| formula | symmetry | functional | imaginary dielectric function ε2 (interband only) at 3 eV | imaginary dielectric function ε2 (interband only) at 5 eV |
|---|---|---|---|---|
| Ir5PtRh4 | C2/m, monoclinic | r2SCAN meta-GGA | 16 | 4.4 |